Calculated properties

When double perovskite tricalcium tungstate (uniaxial [100] strain of +2.4%, laterally clamped) is calculated with DFT (r2SCAN), the median energy of the optical transitions is 8.213 eV, the energy relative to the unstrained cell is 4.594 meV/atom and the uniaxial stress, positive in tension is 5.074 GPa.